Calculated properties

When Si–O scission (cluster: Si(CH$_3$)(OH)$_2$-OSiH$_3$, model for: low-k OSG, etchant: HCl, solvent: water) (3 additional explicit water molecules, 1 M preassociated etchant, direct pathway without an adduct, not the lowest pathway found) is calculated with LC-ωPBE-D3(BJ)/SMD//B3LYP-D4 (remark: this method missed its lab check), the Gibbs free energy barrier at 25 °C (largest rise from the reactants or any preceding minimum) is 92.4 kJ mol⁻¹.
We ran r²SCAN-D4/SMD//B3LYP-D4 on the aqueous-phase hydrolysis of the Si-C linkage by water in the Si(NH$_2$)$_3$-CH$_2$SiH$_3$ cluster representing SiCN (extra explicit H2O: 3, medium: pure water, mechanism: associative) (remark: this method missed its lab check; probably overstates the barrier, as another protonated group would leave first) and found that its Gibbs free energy of activation ΔG‡ at 25 °C for the greatest climb from the reactants or any previously reached minimum (whether or not on the path) is 128.2 kJ mol⁻¹ and its log10 k (Eyring, per bond, k in s⁻¹, 25 °C, pure water) is -9.7.
When the aqueous cleavage of the Si-Ge bond of Si(GeH3)2(OH)-GeH3 (a cluster model of SiGe) by F⁻ (3 further explicit waters, etchant at 1 mol/L, associative path) is calculated with ωB97M-V/SMD//B3LYP-D4 (remark: this method missed its lab check; ωB97M-V's barriers for Ge and SiGe are far above those from measured etch rates), the Gibbs free energy barrier at 25 °C (largest rise from the reactants or any preceding minimum) is 43.9 kJ mol⁻¹, the per-bond log10 TST rate (rate in s⁻¹) for 1 M etchant at T = 25 °C is 5.1 and the log10 of the bimolecular Eyring rate constant per bond (L mol⁻¹ s⁻¹, 25 °C, dilute limit) is 5.1.
When OH⁻ attack in water that opens the SiF$_2$O(SiH$_2$O) ring (a cluster mimicking strained SiO$_2$) at the Si–O bond of SiF$_2$-O (3 additional explicit H₂O, etchant at 1 mol L⁻¹, associative reaction path) is calculated with ωB97M-V/SMD//B3LYP-D4 (remark: this method missed its lab check; rough, as its top isn't a saddle), the Gibbs free energy barrier at 25 °C (largest rise from the reactants or any preceding minimum) is 36.1 kJ mol⁻¹ and the per-bond log10 TST rate (rate in s⁻¹) for 1 M etchant at T = 25 °C is 6.5.
We ran ωB97M-V/C-PCM//B3LYP-D4 on the aqueous cleavage of the Si-Si bond of SiH(OH)-SiH2 in the ring SiH(OH)(SiH2)4 (a cluster model of amorphous silicon) by OH⁻ (3 further explicit waters, etchant at 1 mol/L, direct path with no adduct) (remark: this method missed its lab check; a lower path may exist) and found that its Gibbs free energy barrier at 25 °C (largest rise from the reactants or any preceding minimum) is 75.8 kJ mol⁻¹ and its per-bond log10 TST rate (rate in s⁻¹) for 1 M etchant at T = 25 °C is -0.5.
We ran r²SCAN-D4/SMD//B3LYP-D4 on the aqueous cleavage of the Si-O bond of Si(C2H5)(OH)2-OSiH3 (a cluster model of a low-k film or a silane's monolayer) by HF (3 additional explicit H₂O, etchant at 1 mol L⁻¹, associative reaction path) (remark: this method missed its lab check) and found that its Gibbs free energy barrier at 25 °C (largest rise from the reactants or any preceding minimum) is 61.7 kJ mol⁻¹ and its per-bond log10 TST rate (rate in s⁻¹) for 1 M etchant at T = 25 °C is 2.0.
When Ge-H bond cleavage in GeH(SiH$_3$)(OH)-H (SiGe cluster model) by aqueous OH⁻ (plus 3 explicit H2O, etchant conc. 1 M, proceeding associatively on a path other than the lowest found) is calculated with ωB97M-V/SMD//B3LYP-D4 (remark: this method missed its lab check; ωB97M-V's barriers for Ge and SiGe are far above those from measured etch rates), the Gibbs free energy barrier at 25 °C (largest rise from the reactants or any preceding minimum) is 109.2 kJ mol⁻¹.
We ran ωB97M-V/C-PCM//B3LYP-D4 on OH⁻ attack on Si(SiH$_3$)F$_2$-H (a cluster representing silicon) with Si–H cleavage in water (3 additional explicit H₂O, etchant at 1 mol L⁻¹, associative reaction path) (remark: this method missed its lab check) and found that its Gibbs free energy barrier at 25 °C (largest rise from the reactants or any preceding minimum) is 74.2 kJ mol⁻¹ and its per-bond log10 TST rate (rate in s⁻¹) for 1 M etchant at T = 25 °C is -0.2.
We ran PBE0-D3(BJ)/SMD//B3LYP-D4 on the aqueous cleavage of the Al-O bond of Al(OH)2(H2O)-OSi(OH)3 (a cluster model of a silicate of Al) by acetic acid (3 extra explicit H2O, [etchant] = 1 M, incoming ligand coordinates to the metal first) (remark: this method missed its lab check; the metal has fewer neighbors than in many solids, so may react far more easily than its film; the metal may hold too few waters; ωB97M-V's barriers on metals are below measured ones; forms with a further bridge, which can be much lower, were left out) and found that its Gibbs free energy of activation ΔG‡ at 25 °C for the greatest climb from the reactants or any previously reached minimum (whether or not on the path) is 36.2 kJ mol⁻¹ and its per-bond log10 TST rate (rate in s⁻¹) for 1 M etchant at T = 25 °C is 6.5.
When the aqueous-phase reaction of H2O with the hydrogen-terminated Si10 cage that cleaves the SiH$_2$-Si bond at an edge site representing the (100) surface (competing associative path, not the lowest found, 3 extra explicit waters, pure water) is calculated with r²SCAN-D4/SMD//B3LYP-D4 (remark: this method missed its lab check; rough, as a constrained structure stands in for a saddle), the Gibbs free energy barrier at 25 °C (largest rise from the reactants or any preceding minimum) is 124.2 kJ mol⁻¹.
We ran r²SCAN-D4/SMD//B3LYP-D4 on Si–Ge bond scission in Si(GeH$_3$)(OH)$_2$-GeH$_3$, a molecular model of SiGe, via acidic hydrolysis with H$_3$O⁺ in water (direct mechanism with no adduct intermediate, 3 additional explicit waters, etchant concentration 1 mol/L) (remark: this method missed its lab check; probably too high, as the hydronium must stay beside the bond; ωB97M-V's barriers for Ge and SiGe are far above those from measured etch rates) and found that its Gibbs free energy barrier at 25 °C (largest rise from the reactants or any preceding minimum) is 117.2 kJ mol⁻¹ and its per-bond log10 TST rate (rate in s⁻¹) for 1 M etchant at T = 25 °C is -7.7.
We ran ωB97M-V/SMD//B3LYP-D4 on the cleavage of the Si–C bond in SiF$_3$-CH(SiH$_3$)$_2$ (model cluster for SiC or SiCO) by aqueous F⁻ (3 additional explicit H₂O, etchant at 1 mol L⁻¹, associative reaction path) (remark: this method missed its lab check) and found that its Gibbs free energy of activation ΔG‡ at 25 °C for the greatest climb from the reactants or any previously reached minimum (whether or not on the path) is 117.6 kJ mol⁻¹, its per-bond log10 TST rate (rate in s⁻¹) for 1 M etchant at T = 25 °C is -7.8 and its log10 of the bimolecular Eyring rate constant per bond (L mol⁻¹ s⁻¹, 25 °C, dilute limit) is -4.7.
When the cleavage of the Si–C bond in Si(OH)$_3$-CH$_2$SiH$_3$ (model cluster for SiC or SiCO) by aqueous F⁻ (no further explicit waters, etchant at 1 mol/L, associative path) is calculated with DLPNO-CCSD(T)/CBS//B3LYP-D4 plus ωB97M-V/SMD solvation (remark: this method missed its lab check; B3LYP-D4 and ωB97M-V disagree, so the saddle may be misplaced; with so few waters the separated reactants lie too high, so the etchant seems too reactive), the Gibbs free energy barrier at 25 °C (largest rise from the reactants or any preceding minimum) is 81.6 kJ mol⁻¹ and the per-bond log10 TST rate (rate in s⁻¹) for 1 M etchant at T = 25 °C is -1.5.
When Si–Cl bond scission in SiCl$_3$-Cl by F⁻(aq) (3 additional explicit H₂O, etchant at 1 mol L⁻¹, associative reaction path) is calculated with ωB97M-V/SMD//B3LYP-D4 (remark: this method missed its lab check; rough, as its top isn't a saddle), the Gibbs free energy barrier at 25 °C (largest rise from the reactants or any preceding minimum) is 39.5 kJ mol⁻¹ and the per-bond log10 TST rate (rate in s⁻¹) for 1 M etchant at T = 25 °C is 5.9.
When the aqueous reaction of the H$_2$PO$_4$⁻ anion with Zn(OH)(H$_2$O)$_2$-OZn(OH)(H$_2$O)$_2$ (a model cluster for oxides of In, Ga, Zn or Sn, including IGZO and ITO) that breaks the Zn-O bond (with 3 more explicit water molecules and 1 mol dm⁻³ etchant, entering group attaches to the metal first, not the most favourable route found) is calculated with PBE0-D3(BJ)/SMD//B3LYP-D4 (remark: this method missed its lab check; the metal has fewer neighbors than in many solids, so may react far more easily than its film; the metal may hold too few waters; ωB97M-V's barriers on metals are below measured ones; forms with a further bridge, which can be much lower, were left out), the Gibbs free energy barrier at 25 °C (largest rise from the reactants or any preceding minimum) is 26.1 kJ mol⁻¹.
We ran ωB97M-V/SMD//B3LYP-D4 on the aqueous cleavage of the Sn-O bond of Sn(OH)3-OIn(OH)2(H2O) (a cluster model of an oxide of In, Ga, Zn or Sn, such as IGZO or ITO) by HF (3 extra explicit H2O, [etchant] = 1 M, incoming ligand coordinates to the metal first) (remark: this method missed its lab check; the metal has fewer neighbors than in many solids, so may react far more easily than its film; the metal may hold too few waters; ωB97M-V's barriers on metals are below measured ones; forms with a further bridge, which can be much lower, were left out) and found that its Gibbs free energy barrier at 25 °C (largest rise from the reactants or any preceding minimum) is 52.8 kJ mol⁻¹ and its per-bond log10 TST rate (rate in s⁻¹) for 1 M etchant at T = 25 °C is 3.5.
When the aqueous cleavage of the Sn-O bond of Sn(CH3)(OH)2-OSn(OH)2CH3 (a cluster model of a tin-oxo resist) by H2PO4⁻ (3 further explicit waters, etchant at 1 mol/L, a path on which the metal first binds the new group) is calculated with LC-ωPBE-D3(BJ)/SMD//B3LYP-D4 (remark: this method missed its lab check; the metal has fewer neighbors than in many solids, so may react far more easily than its film; the metal may hold too few waters; ωB97M-V's barriers on metals are below measured ones; forms with a further bridge, which can be much lower, were left out), the Gibbs free energy barrier at 25 °C (largest rise from the reactants or any preceding minimum) is 37.0 kJ mol⁻¹ and the per-bond log10 TST rate (rate in s⁻¹) for 1 M etchant at T = 25 °C is 6.3.
When the aqueous cleavage of the Si-N bond of SiF3-NHSiH3 (a cluster model of silicon nitride) by water (helped by NH3) (3 further explicit waters, etchant at 1 mol/L, associative path) is calculated with ωB97M-V/SMD//B3LYP-D4 (remark: this method missed its lab check; ωB97M-V's Si-N barriers are far below those from measured etch rates), the Gibbs free energy barrier at 25 °C (largest rise from the reactants or any preceding minimum) is 33.7 kJ mol⁻¹ and the per-bond log10 TST rate (rate in s⁻¹) for 1 M etchant at T = 25 °C is 6.9.
When the aqueous cleavage of the Si-N bond of Si(NH2)3-NH2 (a cluster model of silicon nitride) by water (helped by F⁻) (3 further explicit waters, etchant at 1 mol/L, associative path) is calculated with DLPNO-CCSD(T)/CBS//B3LYP-D4 plus ωB97M-V/SMD solvation (remark: this method missed its lab check; ωB97M-V's Si-N barriers are far below those from measured etch rates), the Gibbs free energy barrier at 25 °C (largest rise from the reactants or any preceding minimum) is 102.2 kJ mol⁻¹ and the per-bond log10 TST rate (rate in s⁻¹) for 1 M etchant at T = 25 °C is -5.1.
When F⁻-induced Ta–O bond scission in the Ta$_2$O$_5$ model cluster TaO(OH)$_2$-OTaO(OH)$_2$ in water (3 extra explicit H2O, [etchant] = 1 M, incoming ligand coordinates to the metal first) is calculated with ωB97M-V/C-PCM//B3LYP-D4 (remark: this method missed its lab check; the metal has fewer neighbors than in many solids, so may react far more easily than its film; the metal may hold too few waters; ωB97M-V's barriers on metals are below measured ones; forms with a further bridge, which can be much lower, were left out), the Gibbs free energy barrier at 25 °C (largest rise from the reactants or any preceding minimum) is 68.0 kJ mol⁻¹ and the per-bond log10 TST rate (rate in s⁻¹) for 1 M etchant at T = 25 °C is 0.9.
We ran ωB97M-V/C-PCM//B3LYP-D4 on the Si–H cleavage reaction of SiHF$_2$-H with OH⁻ in water (3 additional explicit H₂O, etchant at 1 mol L⁻¹, associative reaction path) (remark: this method missed its lab check; another path, with a much lower barrier, may be taken instead) and found that its Gibbs free energy barrier at 25 °C (largest rise from the reactants or any preceding minimum) is 76.3 kJ mol⁻¹ and its per-bond log10 TST rate (rate in s⁻¹) for 1 M etchant at T = 25 °C is -0.6.
When Ge–O scission by HF$_2$⁻(aq) in the Ge(OH)$_3$-OSi(OH)$_3$ cluster representing the oxide of SiGe (3 additional explicit H₂O, etchant at 1 mol L⁻¹, associative reaction path) is calculated with LC-ωPBE-D3(BJ)/SMD//B3LYP-D4 (remark: this method missed its lab check), the Gibbs free energy of activation ΔG‡ at 25 °C for the greatest climb from the reactants or any previously reached minimum (whether or not on the path) is 31.5 kJ mol⁻¹ and the per-bond log10 TST rate (rate in s⁻¹) for 1 M etchant at T = 25 °C is 7.3.
We ran ωB97M-V/C-PCM//B3LYP-D4 on the aqueous cleavage of the Si-N bond of Si(NH2)3-N(CH3)SiH3 (a cluster model of SiCN) by water (helped by H3PO4) (3 further explicit waters, etchant at 1 mol/L, associative path) (remark: this method missed its lab check; probably overstates the barrier, as another protonated group would leave first; rough, as its top isn't a saddle; B3LYP-D4 and ωB97M-V disagree, so the saddle may be misplaced; ωB97M-V's Si-N barriers are far below those from measured etch rates) and found that its Gibbs free energy barrier at 25 °C (largest rise from the reactants or any preceding minimum) is 86.0 kJ mol⁻¹ and its per-bond log10 TST rate (rate in s⁻¹) for 1 M etchant at T = 25 °C is -2.3.
We ran LC-ωPBE-D3(BJ)/SMD//B3LYP-D4 on H$_2$F$_3$⁻-mediated Si–O bond scission in aqueous Si(CH$_3$)$_3$-OSi(OH)$_3$ (a molecular model of a silylated oxide or low-dielectric-constant film) (direct mechanism with no adduct intermediate, 3 additional explicit waters, etchant concentration 1 mol/L) (remark: this method missed its lab check) and found that its Gibbs free energy barrier at 25 °C (largest rise from the reactants or any preceding minimum) is 87.6 kJ mol⁻¹ and its per-bond log10 TST rate (rate in s⁻¹) for 1 M etchant at T = 25 °C is -2.6.